DFT results

Crystal	Space group	System	Theory	Remark	Result
LiSn2P3O10	P21/c, No. 14	Si dopant on a P site (SiP)	r2SCAN, against HSE06's band edges	-	deepest defect transition level, from the nearer of the VBM and CBM 2.12 eV; dopant acceptor ionization energy E_A − E_V 2.12 eV
Ge3Si13	P1	B on Si's site	a hydrogen-like model (on r2SCAN's band mass)	a hydrogen-like estimate	deepest defect transition level, from the nearer of the VBM and CBM 0.03 eV; boron acceptor depth relative to the valence band edge 0.03 eV
BeCdGe2As4	I-4	interstitial Zn	r2SCAN, against HSE06's band edges	-	deepest defect transition level, from the nearer of the VBM and CBM 0.19 eV
Ca(SCN)2	C2/c	P on S's site	r2SCAN+rVV10, against HSE06's band edges	-	deepest defect transition level, from the nearer of the VBM and CBM 2.18 eV; depth of the donor charge transition level from the CBM 3.54 eV; dopant acceptor ionization energy E_A − E_V 2.18 eV
ordered Ga0.2Al0.8Sb	Imm2, No. 44	Zn dopant on a Ga site (ZnGa)	a hydrogen-like model (on r2SCAN's band mass)	a hydrogen-like estimate	deepest defect transition level, from the nearer of the VBM and CBM 0.03 eV; dopant acceptor ionization energy E_A − E_V 0.03 eV
Sr3PdAs2	Pnma, No. 62	interstitial H (H_i)	a hydrogen-like model (on r2SCAN+rVV10's band mass)	a hydrogen-like estimate	deepest defect transition level, from the nearer of the VBM and CBM 0.02 eV; defect acceptor level above the valence band edge 0.02 eV
post-perovskite magnesium metagermanate	-	interstitial Al (Al_i)	r2SCAN, against HSE06's band edges	-	deepest defect transition level, from the nearer of the VBM and CBM 1.73 eV
Er2MgSe4	Fd-3m, No. 227	interstitial H (H_i)	r2SCAN+rVV10, against HSE06's band edges	4f levels left out	deepest defect transition level, from the nearer of the VBM and CBM 0.82 eV; depth of the donor charge transition level from the CBM 0.82 eV; defect acceptor level above the valence band edge 1.37 eV
Ba3Sn2S7	P21/c, No. 14	K dopant on a Ba site (KBa)	r2SCAN+rVV10, against HSE06's band edges	-	deepest defect transition level, from the nearer of the VBM and CBM 0.75 eV; depth of the donor charge transition level from the CBM 2.67 eV; defect acceptor level above the valence band edge 0.75 eV
ordered GaSb0.75As0.25	I-42m, No. 121	interstitial H (H_i)	r2SCAN+rVV10, against HSE06's band edges	-	deepest defect transition level, from the nearer of the VBM and CBM 0.43 eV; depth of the donor charge transition level from the CBM 0.43 eV; defect acceptor level above the valence band edge 0.45 eV; H⁺ interstitial formation energy at the valence band edge 1.67 eV
HgBeTe2	I-42d, No. 122	Sb dopant on a Te site (SbTe)	r2SCAN+rVV10, against HSE06's band edges	-	deepest defect transition level, from the nearer of the VBM and CBM 0.13 eV; depth of the donor charge transition level from the CBM 1.78 eV; defect acceptor level above the valence band edge 0.13 eV
Ga3SiCN3	Pm, No. 6	Zn dopant on a Ga site (ZnGa)	r2SCAN, against HSE06's band edges	-	deepest defect transition level, from the nearer of the VBM and CBM 0.92 eV; defect acceptor level above the valence band edge 0.92 eV